Bi2ZnMnO6 in R3 by r²SCAN+U -> rms displacement along one axis at 298 K (Bi) 0.083 Å, rms displacement along one axis at 298 K (Zn) 0.083 Å, rms displacement along one axis at 298 K (Mn) 0.065 Å, rms displacement along one axis at 298 K (O) 0.088 Å
CdMg$_{2}$Te$_{3}$ in Cc, no. 9 by r²SCAN+rVV10 -> rms displacement along one axis at 298 K (Mg) 0.143 Å, rms displacement along one axis at 298 K (Cd) 0.152 Å, rms displacement along one axis at 298 K (Te) 0.131 Å